## LaNiP₂Sc [No. 164]
r²SCAN results
net spin moment: 0.00 Bohr magnetons per atom

## Ca₃Ga₂Si₂ [No. 71]
r²SCAN results
net spin moment: 0.00 Bohr magnetons per atom

## AgNd₅Te₄ [No. 71]
r²SCAN+rVV10 results
remark: 4f moments left out
net spin moment: 0.00 Bohr magnetons per atom

## AlO₆Ru₂ [No. 136]
r²SCAN results
ρ: 6.02 g/cm^3
energy relative to the most stable decomposition products: -7 meV per atom
energy of cohesion: 5.42 eV/atom
DOS at the Fermi level: 0.08 per eV per atom

## Ag2SnSeS2 [Imm2]
r²SCAN+rVV10 results
net spin moment: 0.00 Bohr magnetons per atom

## In₃Rh₂ [No. 164]
r²SCAN results
atomic volume: 19.2 A^3/atom

## GaMn₂Pt₅ [No. 55], neutral Mn vacancy, Mn-rich
r²SCAN results
energy of formation: 2.39 eV

## CrB [Cmcm], no spin
r²SCAN results
E_f: -0.41 eV/atom
measured: CrB (Cmcm): formation enthalpy = -75.31 kJ/mol (298 K)

## Hf6PtAl2 [P-62m], (11-21) surface
RPBE results
adsorption energy of CO calculated with the RPBE functional: -2.995 eV

## Ag₅InMg₂ [No. 55]
r²SCAN results
net spin moment: 0.00 Bohr magnetons per atom

## Cl₆CrIn [No. 5]
r²SCAN+rVV10 results
largest atom-resolved magnetic moment: 2.69 μ_B
magnetisation μ_0M: 0.00 T
lowest energy among non-FM spin configurations, referenced to FM: -2 meV per magnetic atom

## L21 Au₂InZr, compare: mixture
LDA against the same mixture relaxed again results
LDA energy relative to the mixture of competing phases: 19 meV per atom

## Mg₄Se₅Zn [No. 160], (112̄0) facet
r²SCAN results
ionization potential: 6.18 eV

## W2Mo3Si3 [Ibam]
r²SCAN results
shear elastic modulus: 135 GPa
modulus of elasticity: 347 GPa

## PrMg2Ni9 [R-3m]
r²SCAN results
remark: 4f levels left out
computed band gap E_g: 0.00 eV

## Rb2SnAs2 [Ibam]
r²SCAN+rVV10 results
ionisation energy of a hydrogen-like donor: 31.8 meV
donor Bohr radius: 23.5 Å
static permittivity ε_s in the screened Coulomb potential of a point charge: 9.9

## Fe₂Ga₂Se₅ [No. 12]
HSE results
computed band gap E_g: 1.01 eV

## LaAu3Ge2 [C2/m]
r²SCAN results
bulk elastic modulus: 93 GPa

## As₂Bi₄Se₃ [No. 164]
r²SCAN+rVV10 results
E_f: -0.23 eV/atom

## Er4Sb3Se [R-3m]
r²SCAN+rVV10 results
ρ: 8.57 g/cm^3
energy relative to the most stable decomposition products: 12 meV per atom
DOS at the Fermi level: 0.22 per eV per atom

## Bi4As2S3 [P-3m1]
r²SCAN results
conduction-band density of states effective mass: 0.35 m_0
m*_DOS,h: 2.30 m_0
average hole effective mass (r2SCAN): 0.41 m_0
minimum CB to CB+1 separation ΔE_min around the CBM: 0.47 eV
minimum directional electron effective mass: 0.10 m_0
magnitude of the exchange splitting of the conduction band edge: 0.00 eV

## AgAu₅ [No. 12]
r²SCAN results
net spin moment: 0.00 Bohr magnetons per atom

## Al₂Mg₂S₅ [No. 164]
r²SCAN+rVV10 results
ionisation energy of a hydrogen-like donor: 138.3 meV
donor Bohr radius: 6.1 Å
static permittivity ε_s in the screened Coulomb potential of a point charge: 8.5

## M'-LuO₄Ta [No. 13]
r²SCAN results
net spin moment: 0.00 Bohr magnetons per atom

## Cu₁₅GeMg₈O₃₂ [No. 1]
r²SCAN+U results
remark: the magnetic order is undecided
net spin moment: 0.02 Bohr magnetons per atom

## Pt₃Si₄ [No. 12]
r²SCAN results
ρ: 10.35 g/cm^3
energy relative to the most stable decomposition products: 53 meV per atom
energy of cohesion: 5.64 eV/atom
DOS at the Fermi level: 0.30 per eV per atom

## Sb2Se2S [R-3m], scheme: MBD-FI, parts: layers
HSE06+MBD-FI (on r²SCAN+D4's structures) results
HSE06+MBD-FI exfoliation energy: 13.4 meV Å⁻²

## CdS₅Zn₄ [No. 160]
r²SCAN+rVV10 results
bulk elastic modulus: 76 GPa

## Ba₆GeO₂ [No. 12], (001) facet
RPBE results
DFT (RPBE) adsorption energy for N*: -0.55 eV

## K₃O₄V [No. 121]
r²SCAN+rVV10 results
ρ: 2.67 g/cm^3
energy relative to the most stable decomposition products: 59 meV per atom
energy of cohesion: 4.72 eV/atom

## Fe2VSi [Fm-3m]
r²SCAN results
minimum anti-site pair energy: 1.22 eV

## Li₂NiO₈W₂ [No. 2], neutral W vacancy
r²SCAN+U results
total magnetic moment change ΔM upon vacancy formation: 0.00 μ_B